DFT results

* HfTiPd<sub>6</sub>Zn<sub>4</sub> (I4/mmm): r²SCAN+D3(BJ) (remark: doubtful: the cell and its end members may not have kept one structure) mixing energy relative to TiPd<sub>3</sub>Zn<sub>2</sub> and HfPd<sub>3</sub>Zn<sub>2</sub> in the P4/mmm structure 3.897 meV atom⁻¹